Calculated properties

Crystal & Space group & System & Method & Remark & Result \\
\hline
Au4Ca5Ga & #123 & constrained to the Ca5Au4Mg lattice & LDA & doubtful & density of states within about 0.2 eV of the Fermi level 0.728 states/eV per atom \\
Mg4Pt2GaSn & P-6m2 & +1% uniaxial strain along [1-100] & PBEsol & - & density of states within about 0.2 eV of the Fermi level 0.186 states/eV per atom; energy relative to the unstrained cell 0.522 meV/atom; uniaxial stress, positive in tension 0.969 GPa \\
CaAl2 & R-3m & - & r2SCAN & - & density of states within about 0.2 eV of the Fermi level 0.388 states/eV per atom \\
Al6Cu3Pt & #156 & +1.2% isotropic strain within the (0001) plane & BEEF-vdW & - & density of states within about 0.2 eV of the Fermi level 0.309 states/eV per atom; energy relative to the unstrained cell 3.081 meV/atom; mean in-plane stress, positive in tension 2.570 GPa \\
PbPd6Sb & #123 & - & HSE06 & - & density of states within about 0.2 eV of the Fermi level 0.304 states/eV per atom \\
Fe2Ni5W & #139 & - & r2SCAN & - & density of states within about 0.2 eV of the Fermi level 0.695 states/eV per atom; spin polarisation near the Fermi level -42.86 %; shear modulus (Hill average) 95.79 GPa; Young's modulus (Hill average) 251.3 GPa; elastic constant C11 386.8 GPa; elastic constant C12 95.83 GPa \\
Al4Ga2LaZn & #123 & - & PBEsol & doubtful & density of states within about 0.2 eV of the Fermi level 0.341 states/eV per atom \\
Au2CuSn4 & #12 & under an applied pressure of 1 GPa & mBEEF & - & density of states within about 0.2 eV of the Fermi level 0.310 states/eV per atom \\
Li3MgGa4 & P-4m2 & - & PBEsol & - & density of states within about 0.2 eV of the Fermi level 0.351 states/eV per atom \\
BNi2Pd & #63 & under biaxial strain of +1% in the (001) plane, other dimensions fixed & WC & - & density of states within about 0.2 eV of the Fermi level 0.659 states/eV per atom \\
Ge4La4SiSn & #83 & - & SCAN & doubtful & density of states within about 0.2 eV of the Fermi level 0.434 states/eV per atom \\
rutile TaO2 & P42/mnm & +2.25% uniaxial strain along [100], other dimensions held & LAK & - & density of states within about 0.2 eV of the Fermi level 0.344 states/eV per atom \\